Computed values

At the transition-state theory on r2SCAN+rVV10 level, one H2O molecule in amorphous carbon-doped silicon oxide (SiCOH) with a methyl/Si molar ratio of unity (represented by Si$_{22}$C$_{22}$O$_{33}$H$_{66}$) (one amorphous cell, at the diffusion path's bottleneck, nearest atom 1.9 Å from its center in the gas-free matrix, minimum penetrant–matrix distance H–H 1.97 Å) (remark: not checked against measurements; the glass is a bond-switching model; may hold only below about 10^4 Pa; a lower path may be missing; uncertain by an order of magnitude or more; a real film may be far more permeable) shows a log₁₀ gas permeability in mol·m/(m²·s·Pa), that cell, dilute limit, 25 °C of -11.6.